Simulation summary

At the PBE level, a neutral Si-site vacancy (V_{Si}) (site 2 of 5) in TiSi5C6 (#156) (48-site supercell, all Δμ = 0 relative to the elemental phases) (remark: doubtful: it includes the strain energy of another functional's geometry) shows an E_form of 6.56 eV.